crystal, experiment, method, remark, average DOS within approximately ±0.2 eV of the Fermi level [states/eV per atom], max. atomic spin moment ms [μ_B]
cubic SRO, "SrRuO3 (perovskite, Pnma): ordered moment 1.4 μB (for Ru, neutron diffraction)", r²SCAN, doubtful, 0.236, 1.515